Calculated properties

Crystal  Space group  Theory  Remark  Directional harmonic mean hole mass ⟨1/mh*⟩⁻¹ [m_e]
triclinic Ba₂CN₂BrCl  P1  PBEsol  doubtful: it relaxed to a cell whose proportions differ from the given one's by over 8%  5.909